First-principles data

near-interface C_Si centre for SiO₂ on the polar faces of 4H-SiC, interface model 3, 3.2 Å into 4H-SiC from interface 1 (Si face, (0001), 4H-SiC/SiO₂), site bonded to 4 C by HISS (remark: one site in one model; the same calculation in HSE06 missed its lab check) -> effective correlation energy U (charge 0) 2.95 eV